First-principles data

HSE06 predicts that a V_Ta^0 center in Ta2Nb2Mn intermetallic (I4/mmm) (25-atom cell, from the pure elements) (remark: doubtful: it includes the strain energy of another functional's geometry) has an E_form of 4.77 eV.
PBEsol predicts that a V_Co^0 center (site 1 of 4) in hafnium cobalt phosphide (Hf2Co12P7) (P-6) (42-atom cell, from the pure elements) has an E_form of 1.31 eV.
r2SCAN predicts that a neutral W-on-Si antisite (next to 1 Nb, 5 Si, 3 Ta and 1 W) in TaNbWSi6 (Fmm2) (27-atom cell, from the pure elements) has an E_form of 2.79 eV.
PBEsol predicts that a V_Br^0 center in rubidium sodium rhodium bromide (Rb2NaRhBr6) (P-3m1) (30-atom cell, from the pure elements) has an E_form of 2.13 eV.
rev-vdW-DF2 gives a V_Ge^0 center in Ir3Sc3Ge2Si (P31m) (27-atom cell, from the pure elements) (remark: doubtful: it includes the strain energy of another functional's geometry) an E_form of 3.25 eV.
LDA gives a V_Sr^0 center (site 1 of 2) in strontium tantalum titanium oxide (Sr3Ta2TiO9) (P-3m1) (45-atom cell, from the pure elements) (remark: doubtful: it includes the strain energy of another functional's geometry) an E_form of 3.04 eV.
r2SCAN predicts that a neutral C interstitial in HfFe5 (F-43m) (24-atom cell, Fe-rich) has an E_form of 1.18 eV.
PET-MAD-S 1.6 (machine-learned potential) gives a V_B^0 center in Ti4BN2 (Cmcm) (42-atom cell, from the pure elements) an E_form of 2.02 eV.
r2SCAN predicts that a V_Ru^0 center (site 1 of 2) in titanium ruthenium oxide (TiRu3O8) (P2/m) (48-atom cell, from the pure elements) has an E_form of 3.61 eV.
AM05 predicts that a V_Al^0 center (4-fold site) in Al2Ga5N5P2 (P1) (28-atom cell, from the pure elements) (remark: doubtful: it includes the strain energy of another functional's geometry) has an E_form of 4.16 eV.
HSE06 predicts that a C_i^0 center in manganese iron cobalt boride (MnFe6CoB4) (Cmm2) (36-atom cell, from the pure elements) (remark: doubtful: it includes the strain energy of another functional's geometry) has an E_form of 3.69 eV.
LDA gives a Cu_i^0 center in ordered Cd0.5Hg0.5Te (P3_121) (36-atom cell, from the pure elements) (remark: doubtful: it includes the strain energy of another functional's geometry) an E_form of 0.99 eV.
r2SCAN predicts that a neutral B interstitial in Ir2Rh9Co (P4/mmm) (48-atom cell, from the pure elements) (remark: not the ground state) has an E_form of -0.03 eV.
LDA predicts that a V_Ge^0 center (site 1 of 2) in Ge2Si5C5Sn2 (R3m) (42-atom cell, from the pure elements) (remark: doubtful: it includes the strain energy of another functional's geometry) has an E_form of 0.50 eV.
r2SCAN-L predicts that a Ca_i^0 center in strontium calcium zinc silicide (SrCa2Zn2Si2) (R-3m) (28-atom cell, from the pure elements) (remark: doubtful: it includes the strain energy of another functional's geometry) has an E_form of 1.57 eV.
HSE06 gives a Zr_V^0 center in VZrO4F (C2/m) (28-atom cell, from the pure elements) (remark: doubtful: it includes the strain energy of another functional's geometry) an E_form of 1.04 eV.
PET-MAD-S 1.6 (machine-learned potential) gives a N_i^0 center in zirconium titanium silver nitride (ZrTi2AgN) (P4/mmm) (30-atom cell, from the pure elements) an E_form of -2.77 eV.
HSE06 gives a B_i^0 center in Ta7Cr intermetallic (R-3m) (32-atom cell, Cr-rich) (remark: doubtful: it includes the strain energy of another functional's geometry) an E_form of -0.76 eV.
r2SCAN+D3(BJ) gives a V_Se^0 center (site 8 of 8) in ordered PtSe1.6Te0.4 (P3m1) (45-atom cell, from the pure elements) (remark: doubtful) an E_form of 1.94 eV.
HSE06 predicts that a V_Ge^0 center (site 2 of 2) in YGe2TaO8 (I-4) (24-atom cell, from the pure elements) has an E_form of 10.97 eV.
PBEsol predicts that a V_Ni^0 center in NiPS (Pca2_1) (24-atom cell, from the pure elements) has an E_form of 2.38 eV.
r2SCAN+D4 predicts that an Au_Cs^0 center in cesium gold telluride (CsAuTe) (Pmma) (24-atom cell, from the pure elements) has an E_form of 3.05 eV.
MACE-MPA-0 (machine-learned potential) predicts that a V_Bi^0 center in Bi2Pd intermetallic (Pa-3) (24-atom cell, Bi-rich) has an E_form of 1.48 eV.
PBEsol gives a V_Se^0 center in Sr3SeTe2 (P-3m1) (24-atom cell, from the pure elements) an E_form of 4.58 eV.